Computed values

r2SCANh predicts that SnSH₂ in Cm (keeping the GeSH₂ lattice) has a theoretical band gap of 2.68 eV. hybrid DFT (HSE06) gives Li₃SeF in Pm3̄m a theoretical band gap of 5.07 eV. DFT (PBEsol) predicts that RuMo in P2₁/m has a theoretical band gap of 0.00 eV. Measurements on Mo0.5Ru0.5 (alloy) find a band gap of 0 eV (a metal, no gap). hybrid DFT (HSE06) gives Ga₂CrS₄ in P3̄m1 (+1.5% biaxial strain parallel to (0001)) a theoretical band gap of 0.00 eV. WC predicts that NiMoNbTa in F4̄3m (keeping the TaNbMoRh lattice) has a theoretical band gap of 0.00 eV. hybrid DFT (HSE06) gives CaInBr3 in Cmcm a theoretical band gap of 3.88 eV. hybrid DFT (HSE06) predicts that Sn₂Ge₂SeTe₃ in R3m has a theoretical band gap of 0.57 eV. hybrid DFT (HSE06) predicts that Rb₃ClBr₂ in P3̄m1 (keeping the Cs₃ClBr₂ lattice) has a theoretical band gap of 5.08 eV. WC predicts that Al₂GaInSb₂As₂ in Cm (remark: doubtful: the gap is so narrow that the bands may be crossed or inverted) has a theoretical band gap of 0.13 eV. DFT (LDA) gives SnGaYAg in Pmmm (keeping the MgYGaSn lattice) a theoretical band gap of 0.00 eV. rMS-RPBEl gives ordered Ba₀.₅Sr₀.₅Zn in P4/mmm a theoretical band gap of 0.00 eV. hybrid DFT (HSE06) predicts that InZnSr₄ in P4/mmm has a theoretical band gap of 0.00 eV. hybrid DFT (HSE06) predicts that HgZn₃Ba₄As₄ in P1 has a theoretical band gap of 0.81 eV. SCAN predicts that Sr₂Sb₂O₅ in C2/m has a theoretical band gap of 1.86 eV. hybrid DFT (HSE06) gives SrLiSb in P4/nmm (keeping the LiBaSb lattice) a theoretical band gap of 1.46 eV. HSE12s predicts that FeTa₅ in P4/mmm (remark: doubtful: it relaxed to a cell whose proportions differ from the given one's by over 8%) has a theoretical band gap of 0.00 eV.